| Formula | Space group | Case | Theory | Result |
|---|---|---|---|---|
| CuO | P6<sub>3</sub>/mmc | +3% biaxial strain in the (0001) plane, other dimensions held | PBE+D3(BJ) | strain energy 30.58 meV/atom; mean in-plane stress σ<sub>∥</sub> (positive = tensile) 11.79 GPa |
| SnPtTe<sub>4</sub> | - | 2D slab, +3.6% biaxial strain in its plane | HSE03 | calculated bandgap energy 0.29 eV |